Calculated properties

crystal & symmetry & functional & remark & E_form [eV/atom] \\
\hline
PbSn5C4Ge2 & P1 & DFT-r2SCAN & - & 0.7 \\
RhPdCaP2 & I-4m2 & DFT-r2SCAN & - & -1.0 \\
Sc2CdSi2 & P4/mbm & PET-OMAD-S (machine-learned potential) & - & -0.7 \\
CuCaAs & P63/mmc & PET-OMat-S (machine-learned potential) & - & -0.8 \\
Tl2BaTe4 & Cccm & DFT-PBEsol & - & -0.5 \\
RhV & P2/m & DFT-HSE06 & - & -0.5 \\
NbAs2 & P6422 & PET-OMat-S (machine-learned potential) & - & -0.3 \\
Ge2BiSbSe5 & R3m & optB86b-vdW & doubtful: it includes the strain energy of another functional's geometry & -0.3 \\